{"formula": "Cl interstitial in amorphous In₂O₃", "case": "charge -1, as a chloride ion, with Cl bonded to In at 2.48 Å, In at 2.82 Å", "xc": "r2SCAN", "remark": "a learned potential made the glass", "highest harmonic wavenumber of the defect's atoms, with the host held [cm-1]": 263, "Bader charge of that Cl [e]": -0.67}
{"formula": "interstitial Cl in amorphous In-Ga-Zn oxide (In:Ga:Zn = 4:1:1)", "case": "charge -1, as a chloride ion, with Cl bonded to Zn at 2.40 Å, In at 2.55 Å, In at 2.78 Å, In at 2.98 Å", "xc": "r2SCAN", "remark": "a learned potential made the glass", "highest harmonic wavenumber of the defect's atoms, with the host held [cm-1]": 257, "Bader charge of that Cl [e]": -0.67}
{"formula": "F-for-O substitution in amorphous Ga-Zn oxide with 1 Ga to every 2 Zn", "case": "charge +1, as a fluoride ion, with F bonded to Ga at 1.85 Å, Zn at 2.07 Å", "xc": "r2SCAN", "remark": "a learned potential made the glass", "highest harmonic wavenumber of the defect's atoms, with the host held [cm-1]": 473, "Bader charge of that F [e]": -0.79}
{"formula": "chlorine-on-oxygen substitutional defect in InGaZnO₄ (amorphous, low density, 5.53 g/cm³)", "case": "charge +1, as a chloride ion, with Cl bonded to Ga at 2.33 Å, In at 2.60 Å", "xc": "r2SCAN", "remark": "a learned potential made the glass", "highest harmonic wavenumber of the defect's atoms, with the host held [cm-1]": 247, "Bader charge of that Cl [e]": -0.64}
{"formula": "O at an interstitial site in amorphous In-Zn oxide (In:Zn = 5:1 at. ratio)", "case": "charge -2, as an oxide ion, with O bonded to Zn at 1.91 Å, Zn at 1.92 Å, In at 2.04 Å", "xc": "r2SCAN", "remark": "a learned potential made the glass; in a larger cell the conduction band may take its electrons", "highest harmonic wavenumber of the defect's atoms, with the host held [cm-1]": 604, "Bader charge of that O [e]": -1.25}
{"formula": "substitutional chlorine impurity (Cl_O) in amorphous In-Ga-Zn-O of composition In:Ga:Zn = 3:2:1", "case": "charge +1, as a chloride ion, with Cl bonded to Ga at 2.35 Å, In at 2.48 Å", "xc": "r2SCAN", "remark": "a learned potential made the glass", "highest harmonic wavenumber of the defect's atoms, with the host held [cm-1]": 263, "Bader charge of that Cl [e]": -0.60}